- CaF2 (Fm-3m), -2.25% uniaxial strain along [111]: PBEsol E(ε) − E(0) 2.206 meV atom⁻¹, tension-positive uniaxial stress -2.110 GPa
- rhombohedral BiFeO3 (R3c), -1% uniaxial strain along [0001]: MACE-MPA-0 (machine-learned potential) E(ε) − E(0) 0.463 meV atom⁻¹, tension-positive uniaxial stress -1.157 GPa
- GaIn2AsPSb (Cm, no. 8), sheared by +3.38% between the [100] and [010] axes: PET-MAD-S 1.6 (machine-learned potential) E(ε) − E(0) 2.096 meV atom⁻¹, shear stress τ 0.739 GPa
- ordered Cd0.25Zn0.75Se (P-4m2, no. 115), biaxially strained by +0.75% in the (110) plane: PBEsol E(ε) − E(0) 0.563 meV atom⁻¹, average of the two in-plane principal stresses (tension taken as positive) 0.504 GPa
- RbBe2F5 (C2), +1.5% shear strain between [010] and [100]: PBEsol E(ε) − E(0) 0.192 meV atom⁻¹, shear stress τ 0.284 GPa
- orthorhombic gadolinium scandium oxide, uniaxial ε_[001] = -3%, ε⊥ = 0: PBEsol (remark: doubtful) E(ε) − E(0) 10.19 meV atom⁻¹
- GeSi3 (P3m1), +2.4% biaxial strain in the (0001) plane: PET-OMAD-S (machine-learned potential) E(ε) − E(0) 13.59 meV atom⁻¹, average of the two in-plane principal stresses (tension taken as positive) 4.238 GPa
- K3VO4 (I-42m), +1% biaxial strain in the (001) plane: PET-OMat-S (machine-learned potential) E(ε) − E(0) 0.443 meV atom⁻¹, average of the two in-plane principal stresses (tension taken as positive) 0.333 GPa